- bare α-Al2O3(1-102), recoil ejection of Al from the surface, kick along the outward normal to the Al atom, which has 5 Al-O bonds to the surface and lies 0.41 Å below the highest atom, 1.22 nm² cell at 0 K, one trajectory after a recoil of 19.8 eV: r2SCAN molecular dynamics maximum restoring force on the Al atom 7.26 eV/Å, Al rise at F_max 1.16 Å, polar emission angle as the Al comes clear of the surface 26 °, E∥ of Al as it clears the surface 0.54 eV, slab KE as Al clears the surface 2.30 eV, maximum displacement magnitude among slab atoms when the Al recoil has just cleared the surface 1.70 Å
- bare Al(100) surface, recoil ejection of Al from the surface, outermost aluminum atom, bonded to 8 Al neighbors in the surface, launched outward along the normal with 4.473 eV, 1.27 nm² surface cell at 0 K, one trajectory: r2SCAN molecular dynamics maximum restoring force on the Al atom 1.15 eV/Å, Al rise at F_max 2.13 Å, polar emission angle as the Al comes clear of the surface 0 °, E∥ of Al as it clears the surface 0.00 eV, slab KE as Al clears the surface 0.05 eV, maximum displacement magnitude among slab atoms when the Al recoil has just cleared the surface 0.09 Å